Within DFT-HSE06, Bi4 Rh1 (110) (P4/nbm, no. 125) (6.6 Å thick film) is found to have a computed band gap Eg of 0.0 eV. Measurements on bulk Bi4 Rh1 (hexagonal) find a band gap of 0 eV (a metal, no gap).
Ag1 Ca1 Cu2 Ni2 (Imm2, no. 44) was studied in DFT-r2SCAN, where its computed band gap Eg equals 0.0 eV.
Within DFT-HSE06, an isolated sheet of Cl1 I1 Pd1 Se1 (P-1, no. 2) (1 monolayer) is found to have a computed band gap Eg of 2.1 eV.
Within HSE12s, H1 Rb1 S1 (R3m, no. 160) is found to have a computed band gap Eg of 4.2 eV.